First-principles data

Formula  Symmetry  System  Functional  Remark  Result  observed
chalcopyrite CuAlS2  -  bismuth incorporated on the aluminum sublattice, substituted fraction x = 1/10  DD-PBE0  -  calculated widest gap near the Fermi level 2.698 eV; calculated gap between filled and empty levels 2.698 eV  undoped CuAlS2 (chalcopyrite, I-42d): band gap 3.5 eV
Gd4Sr3O9  #146  point defect V_{Sr}^0 (site 1 of 3), 32 atoms/cell  DFT (PBEsol)  -  net spin moment of the cell 54 μB; largest spin moment on one atom 6.849 μB  -
Cu4FeLa4BaO13  #83  point defect V_{O}^0 (next to 2 Fe), 46 atoms/cell  SOGGA  doubtful  net spin moment of the cell 7.208 μB  -
TiZrHf2Te8  -  point defect V_{Te}^0 (next to 2 Hf and 1 Ti) in a sheet, pure-element reservoirs, 36-atom supercell  DFT (PBEsol)  -  formation energy 2.15 eV  -